Calculated properties

MACE-MPA-0 (machine-learned potential) gives SrYAuS3 (space group Cmcm) (remark: without LO-TO splitting) a maximum zone-center phonon frequency (no LO-TO splitting) of 295 cm-1.

PBEsol gives CaMo2O4 (space group I4_1/amd) (under uniaxial strain of +2.4% in the [100] direction) a maximum local spin moment of 1.132 μ_B, a strain energy of 6.532 meV atom⁻¹ and a longitudinal stress in uniaxial tension (+) or compression (−) of 7.642 GPa.

PBEsol predicts that Cu2InGa (space group P4/mmm) has a volume per atom of 15.1 Å3/atom.

PBEsol gives YRuIrSi2 (space group I-4m2) a resistivity ρ at 300 K of 10.6 μΩ cm.

DD-r2SCANH predicts that InAl5PAs5 (space group Pmm2) has a calculated energy band gap of 2.11 eV.

r2SCAN predicts that Al5As3Bi2 (space group R3m) has a volume per atom of 26.3 Å3/atom.

r2SCAN gives M-type LuTaO4 a frequency of the lowest Γ-point optical mode (negative values denote imaginary frequencies) of 103.0 cm-1, an orientation-averaged phonon thermal conductivity at 300 K of 5.606 W m-1 K-1 and an isotopically pure lattice thermal conductivity κ_pure at 300 K, averaged over x, y and z of 5.608 W m-1 K-1.

AM05 gives SrMgGa4 (space group P-6m2) a formation enthalpy of -0.34 eV atom⁻¹.

PBEsol predicts that cubic BP (-3% (110) biaxial strain) has a frequency of the lowest Γ-point optical mode (negative values denote imaginary frequencies) of 833.9 cm-1, an orientation-averaged phonon thermal conductivity at 300 K of 639.0 W m-1 K-1 and an isotopically pure lattice thermal conductivity κ_pure at 300 K, averaged over x, y and z of 738.3 W m-1 K-1. Experiment gives unstrained BP (F-43m) a thermal conductivity of 540 W/(m K).

vdW-DF3-opt1 predicts that Al5P4As (space group I-4m2) (at 4 gigapascals) has a calculated minimum vertical band gap of 1.530 eV.

B3LYP gives Be4Si3CN8 (space group C2) (under uniaxial strain of -2.4% in the [001] direction) a calculated minimum vertical band gap of 5.543 eV.

PBEsol gives Cd3Zn2S3Se2 (space group R3m) a frequency of the lowest Γ-point optical mode (negative values denote imaginary frequencies) of 29.08 cm-1.

PBEsol gives Ag3Al (space group Pmm2) a resistivity ρ at 300 K of 7.1 μΩ cm. Experimentally, Ag3Al (P4332) has a resistivity of 36.4 μΩ cm (298 K, printed as conductivity).

rVV10 predicts that W2SeS2Te (space group Cm) (under uniaxial strain of +0.5% in the [001] direction) (remark: without LO-TO splitting) has a maximum zone-center phonon frequency (no LO-TO splitting) of 390 cm-1.

PBEsol gives Ba2AuP (space group R3m) (remark: doubtful) a static dielectric constant κ of 17.5.

AM05 gives BaZnAg2Ga (space group I4mm) a near-Fermi-level density of states (DOS, window half-width ≈ 0.4 eV) of 0.537 states/eV per atom and a mixing enthalpy with respect to I4mm BaZn3Ga and I4mm BaAg3Ga of -9.695 meV atom⁻¹.

r2SCAN predicts that CuSnBi (space group P6_3mc) has a volume per atom of 24.8 Å3/atom.

SCAN predicts that VMnFeSn (space group F-43m) (remark: doubtful: the gap is so narrow that the bands may be crossed or inverted) has a calculated minimum vertical band gap of 0.593 eV.

mBEEF predicts that VMoC2 (space group R3m) has a volume per atom of 9.6 Å3/atom.

WC gives SnSi7C8 (space group P-4m2) (remark: doubtful: it includes the strain energy of another functional's geometry) a formation enthalpy of -0.08 eV atom⁻¹.

rMS-RPBEl predicts that Pt2Si (space group P-62m) has a formation enthalpy of -0.65 eV atom⁻¹. Experimentally, Pt2Si (I4/mmm) has a formation enthalpy of -213.4 kJ/mol.

PET-MAD-S 1.6 (machine-learned potential) gives InGaBSb3 (space group Imm2) (remark: without LO-TO splitting) a maximum zone-center phonon frequency (no LO-TO splitting) of 497 cm-1.

PBEsol predicts that LaRu2Ga2 (space group I4/mmm) has an incompressibility of 118 GPa.

HSE06@PBE predicts that NaP3 (space group R-3m) has a calculated minimum vertical band gap of 1.265 eV.

PBEsol+DMFT predicts that Co2N (space group Pnnm) (+2.4% biaxial strain in the (001) plane) has a largest screened d-shell local moment in the paramagnetic phase of 0.338 μ_B, a largest instantaneous d-shell moment m_inst of 1.564 μ_B and an effective mass enhancement of 1.712.

PET-OMAD-S+D3(BJ) (machine-learned potential) gives Hf2TiSe3S3 (space group P1) (at 6 gigapascals) a volume per atom of 18.5 Å3/atom.

r2SCAN gives La2Y2BiSb (space group Imma) a calculated energy band gap of 0.00 eV.

r2SCAN predicts that La6As2SbBi3 (space group C2/m) has a volume per atom of 34.2 Å3/atom.

optB86b-vdW gives Al2InGaTe2SeS (space group Cm) a CBM effective mass of 0.29 m_0.

HSE06+D3(BJ) predicts that Zr2SnS2Se4 (space group P3m1) has a formation enthalpy of -1.26 eV atom⁻¹.

evGW@r2SCAN predicts that GaScIn2N4 (space group Cmmm) has a calculated energy band gap of 1.84 eV.

PET-MAD-S 1.6+D3(BJ) (machine-learned potential) gives HfRuBr6 (space group P-31m) an elastic stiffness constant C44 of 7.20 GPa, a maximum zone-centre vibrational frequency of the computational cell of 230.5 cm-1 and a ν_H of 0.223.